{"formula": "orthorhombic FeCo₄Pt₆Zn", "sg": "Pmm2", "xc": "r2SCAN", "calculated band gap [eV]": 0.00}
{"formula": "triclinic KGaBr₆", "sg": "P1", "case": "ε_[001] = -2%, uniaxial", "xc": "LDA", "remark": "doubtful: the k-points may have missed a band edge, or a crossing of bands", "electron effective mass m* [m₀]": 2.83}
{"formula": "tetragonal TaAg₂Cu", "sg": "P4/mmm", "xc": "mBEEF", "average volume per atom [Å³/atom]": 15.6}
{"formula": "hexagonal In₂ZrC", "sg": "P6₃/mmc", "xc": "BEEF-vdW", "ΔHf [eV atom⁻¹]": 0.72}
{"formula": "rhombohedral In₂AlB₂N₅", "sg": "R3m", "xc": "PET-OMat-S (machine-learned potential)", "elastic constant C11 [GPa]": -1752, "elastic constant C12 [GPa]": 2108, "elastic constant C13 [GPa]": 100.9, "elastic constant C33 [GPa]": 492.4, "elastic constant C44 [GPa]": -30.42}
{"formula": "cubic BaCaScTiO₆", "sg": "F4̄3m", "case": "fixed BaSrScTiO₆ cell", "xc": "HSE06", "calculated band gap [eV]": 0.00}
{"formula": "ZrNbSi2Sb2", "sg": "P4mm", "xc": "HSE06", "remark": "doubtful: it includes the strain energy of another functional's geometry", "ΔHf [eV atom⁻¹]": -0.61}
{"formula": "CrC", "sg": "Fm-3m", "case": "-3% biaxial strain in the (001) plane, other dimensions held", "xc": "r2SCAN", "density of electronic states g(E) within roughly 0.2 eV on either side of the Fermi level [states/eV per atom]": 0.468, "⟨vF⟩ [10⁵ m/s]": 2.987, "largest on-site spin moment [μ_B]": 2.053}
{"formula": "trigonal HfVMo₂N₄", "sg": "P3m1", "case": "under biaxial strain of +0.5% in the (0001) plane", "xc": "r2SCAN", "ΔE vs. the undeformed cell [meV atom⁻¹]": 0.840, "mean in-plane stress σ∥ (positive = tensile) [GPa]": 2.817}
{"formula": "cubic SrGeF₆", "sg": "Fm3̄m", "xc": "rev-vdW-DF2", "electron effective mass m* [m₀]": 0.64}
{"formula": "rhombohedral SnZn₃Se₃Te", "sg": "R3m", "xc": "SOGGA", "density of electronic states g(E) within roughly 0.2 eV on either side of the Fermi level [states/eV per atom]": 0.171}
{"formula": "monoclinic ordered Ba₀.₅Ca₀.₅Cu₄P₂", "sg": "C2/m", "case": "(100) biaxial strain, ε∥ = +1.5%, ε⊥ = 0", "xc": "HSE06", "density of electronic states g(E) within roughly 0.4 eV on either side of the Fermi level [states/eV per atom]": 0.237}